First-principles data

Q: What does DFT-PBEsol give for the band of the O-H stretch of weakly hydrogen-bonded OH bonded to Si (the higher in wavenumber of 2 such; 2 modes per cell) at the reacting site before the step O-SiMe3* + WF6 → O-WF5* + SiMe3F (earlier: SiMe3(NMe2) binds at O-H and loses NMe2 as HNMe2) on hydroxylated α-cristobalite SiO₂(101) (single silanols, 4.9 OH/nm²) (1.6 nm² surface cell)?
A: The mean length of the stretching bonds is 0.980 Å.